tetragonal Sc2SbSe (space group P4/mmm, No. 123) was studied in mBEEF, where its formation energy per atom equals -1.32 eV per atom.
monoclinic ordered WSe0.5STe0.5 (space group Cm, No. 8) (uniaxial strain ε = -1% along [001]) was studied in rVV10, where its theoretical band-gap energy equals 0.55 eV.
Within DFT (r2SCAN), Lu4Si3GeS4 (space group I-42m) is found to have a ρ_calc of 7.149 g/cc, an average nearest-neighbour interatomic distance of 2.644 Å, a unit-cell edge length a of 5.144 Å, a c lattice constant of 17.29 Å, an average distance from Ge to its 4 nearest neighbors of 2.572 Å and an average distance from Si to its 4 nearest neighbors of 2.572 Å.
cubic ZrBa6Se8 (space group Fm-3m, No. 225) was studied in DFT (PBEsol), where its B0 equals 38 GPa.
CaAg3Ga2 (space group Cmmm) (+2% biaxial strain in the (001) plane, other dimensions held) was studied in DFT (r2SCAN), where its theoretical band-gap energy equals 0.00 eV.
Within DFT (PBEsol), rhombohedral ordered HgSe0.8Te0.2 (space group R3m, No. 160) is found to have a volume per atom of 29.9 Å³ per atom.
Within DFT (PBEsol), orthorhombic ordered Cs0.5Rb0.5Br0.75I0.25 (space group Cmmm, No. 65) is found to have an electron effective mass of 0.36 mₑ.
TiZrSb (space group I4mm) was studied in DFT (PBEsol) (remark: without LO-TO splitting), where its ω_max(Γ) equals 216 1/cm.
Within EV93, K4PtP2S8 (space group P-1) (remark: doubtful) is found to have an orientationally averaged effective hole mass (harmonic average) of 4.773 mₑ.
Within WC, orthorhombic TlHBr (space group Immm, No. 71) is found to have an electron effective mass of 0.58 mₑ.
tetragonal Sc3CuN2S2 (space group P-4m2, No. 115) was studied in hybrid DFT (HSE06), where its theoretical direct gap Eg,dir equals 3.044 eV.
orthorhombic In2Al2NAsSb2 (space group Fmm2, No. 42) was studied in DFT (r2SCAN), where its frequency of the lowest Γ-point optical mode (negative values denote imaginary frequencies) equals 61.22 1/cm.
trigonal scandium oxysulfide (space group P-3m1, No. 164) (uniaxial strain ε = -4.5% along [0001]) was studied in QSGW, where its theoretical band-gap energy equals 4.79 eV.
Within DFT (PBEsol), tetragonal GaNb2SnSb2 (space group P-4m2, No. 115) is found to have a frequency of the lowest Γ-point optical mode (negative values denote imaginary frequencies) of 94.20 1/cm.
Ba3AsBr3 (space group Pm-3m) (on the lattice of Sr3AsBr3) was studied in DFT-LDA (remark: doubtful: the gap is so narrow that the bands may be crossed or inverted), where its theoretical direct gap Eg,dir equals 0.046 eV.
Within DFT (PBEsol), trigonal ordered In0.5Al0.5P (space group P3m1, No. 156) (biaxially strained by -1.5% in the (0001) plane) is found to have a volume per atom of 22.3 Å³ per atom.